Computed values

* FeTaGe (11-20) surface (space group P63mc), 6.1-Å-thick slab: hybrid DFT (HSE06) (remark: doubtful) E_vac − EF 4.56 eV
* polonium (Po) (space group R-3m), (10-10)-oriented surface, 6.9-Å-thick slab: hybrid DFT (HSE06) calculated bandgap 0.00 eV [lab value: bulk Po (β, simple rhombohedral, R-3m): band gap 0 eV (metallic, no gap)]
* Ga2CuNiIr2Ti2 (space group P-4m2), neutral Ir-on-Cu antisite (Ir_Cu), 32-atom simulation cell, with respect to the elemental phases: r²SCAN+SOC formation energy -1.33 eV
* CaMg2Y3 (space group P4/mmm): DFT (r2SCAN) volume 31.1 Å3/atom
* Rb2AgBr3Cl (space group Amm2), neutral Ag vacancy, 28-atom cell: DFT (r2SCAN) near-Fermi-level density of states (DOS, window half-width ≈ 0.4 eV) 0.463 states/eV per atom
* Cu2In2SiGeSe8 (space group C2): hybrid DFT (HSE06) theoretical density 5.002 g cm⁻³, average nearest-neighbour interatomic distance 2.381 Å, a-axis lattice constant 8.302 Å, cell length b 10.48 Å, unit-cell parameter c 8.312 Å, conventional unit-cell parameter β 90.00 °
* Pt2FeTa (100) surface (space group I4/mmm), 5.7-Å-thick slab: DFT (PBEsol) average nearest-neighbour interatomic distance 2.670 Å, extent of the slab's atomic coordinates along the surface normal 3.817 Å, shortest interatomic contact 2.624 Å
* Ga2ZnSr (space group Cmcm): PET-OMAD-S (machine-learned potential) GH 29.67 GPa, Hill-averaged Young's modulus 74.42 GPa, Poisson's ratio νH in the Hill approximation 0.254, polycrystalline longitudinal sound velocity 3.893 km/s, polycrystalline shear wave velocity 2.235 km/s, Debye temperature (elastic) 270.3 K
* Cu4Ni4Pd (110) surface (space group I4/mmm), 10.7-Å-thick slab: DFT-LDA near-Fermi-level density of states (DOS, window half-width ≈ 0.2 eV) 1.471 states/eV per atom, spin polarization around the Fermi energy -53.80 %, maximum local spin moment 0.503 Bohr magnetons
* BiIn2LaSe4 (space group P2/m): hybrid DFT (HSE06) calculated max. energy gap near EF 0.416 eV, calculated E_LUMO − E_HOMO 0.416 eV
* MoW2Ta (space group P4/mmm), Hf-on-Ta substitution (Hf_Ta), on 1 of 8 sublattice sites: vdW-DF2 near-Fermi-level density of states (DOS, window half-width ≈ 0.4 eV) 0.462 states/eV per atom
* PdPtMg4Ge2 (11-20) surface (space group P-6m2), 4.4-Å-thick slab: optB88-vdW near-Fermi-level density of states (DOS, window half-width ≈ 0.2 eV) 0.463 states/eV per atom
* NiMnCaP2 (100) surface (space group I-4m2), 3.8-Å-thick slab: rMS-RPBEl E_vac − EF 3.11 eV
* In4RuLa (001) surface (space group Pmma), 22.2-Å-thick slab: DFT (PBEsol) surface formation energy 1.03 J m-2
* CdPb2O2Cl2 (space group C2/m), 2D sheet, 1L: TM electron affinity 2.67 eV
* Al2Nb2Ti (space group P4/mbm): DFT (r2SCAN) near-Fermi-level density of states (DOS, window half-width ≈ 0.4 eV) 0.724 states/eV per atom
* VNiGe (space group P21/m): PET-OMat-S (machine-learned potential) incompressibility 167 GPa
* Pt2Sc2Mg (100) surface (space group P4/mbm), 14.9-Å-thick slab: DFT-LDA (remark: doubtful: it includes the strain energy of another functional's geometry) surface formation energy 1.70 J m-2
* AlInSe2 (11-20) surface (space group R3m), 3.7-Å-thick slab: HISS calculated minimum direct band gap 1.551 eV
* VFePt2 (space group P4/mmm), neutral V vacancy, 32-atom cell, from the pure elements: PET-OMat-S (machine-learned potential) formation energy 1.49 eV
* Fe8Mo3Nb (space group P3m1), Mn-on-Fe substitution (Mn_Fe) (site 4 of 4), on 1 of 24 sublattice sites: PBEsol+DMFT largest screened d-shell local moment in the paramagnetic phase 0.624 Bohr magnetons, largest instantaneous d-electron local moment 2.067 Bohr magnetons
* Ga5Mg2 (space group I4/mmm), In-on-Mg substitution (In_Mg), on 1 of 12 sublattice sites: DFT-LDA near-Fermi-level density of states (DOS, window half-width ≈ 0.4 eV) 0.286 states/eV per atom
* ZrScN (space group P3m1): DFT (PBEsol) near-Fermi-level density of states (DOS, window half-width ≈ 0.4 eV) 0.765 states/eV per atom
* Al2PAs (100) surface (space group Pca21), 10.2-Å-thick slab: SCAN ionisation energy 5.79 eV